Computed values

a substitutional fluorine impurity (F_O) in an amorphous oxide of In and Ga in the atomic ratio 1:2 was studied in HSE06 (relaxed in HSE06) (remark: a learned potential made the glass; not checked against measurements), where its standard deviation over sites of the Fermi level, counted upwards from the conduction band minimum, at which the ion takes two electrons and parts into a neutral O vacancy and a distant ion (charge +1) equals 0.26 eV.